{"compound": "Hg4Te3S", "space_group": "P-43m", "method": "LDA", "bulk modulus [GPa]": 50}
{"compound": "TaW3CN3", "space_group": "P3m1", "method": "PET-OMat-S (machine-learned potential)", "bulk modulus [GPa]": 354}